Calculated properties

## cubic Y<sub>2</sub>O<sub>3</sub>, point defect Hf<sub>Y</sub>, at the Y site with 6 O neighbors (average distance 2.28 Å), spin moment 1 μB in the 0 charge state and 0 μB in the -1 charge state, with the -1 charge state in a metastable structure
DD-r2SCAN results
remark: a lower electronic state was found; such values missed their lab check
E<sub>rel</sub> (q = 0, from the q = -1 geometry): 0.96 eV
electron–phonon coupling strength (Huang–Rhys factor) in charge state 0, from the geometry of charge state -1: 23
effective phonon energy ħΩ in charge state 0, along the 0/-1 configuration coordinate: 35 meV
E<sub>rel</sub> (q = -1, from the q = 0 geometry): 0.77 eV
electron–phonon coupling strength (Huang–Rhys factor) in charge state -1, from the geometry of charge state 0: 19
effective phonon energy ħΩ in charge state -1, along the 0/-1 configuration coordinate: 32 meV